DFT results

We ran HSE12 on PbBeZn2Te4 (space group P3m1) and found that its calculated smallest direct gap is 1.986 eV, its hole mass (harmonic mean over directions) is 0.362 m_e and its median energy of the optical transitions is 4.929 eV.
When CuFePt6 (space group No. 123) is calculated with PET-OMat-S (machine-learned potential), the formation energy is -0.18 eV/atom.
We ran r²SCAN on FeMn2MoO6 (space group No. 146) (remark: doubtful: the run may have ended in a false, metastable or unconverged electronic or spin state) and found that its net magnetic moment is 1.00 μB/atom.
When Bi3O7Si (space group No. 20) is calculated with GGA-PBEsol (remark: doubtful: the average over energy may be far from the value at the Fermi level itself, and can even change the other way), the density of states within about 0.4 eV of the Fermi level is 0.282 states/eV per atom.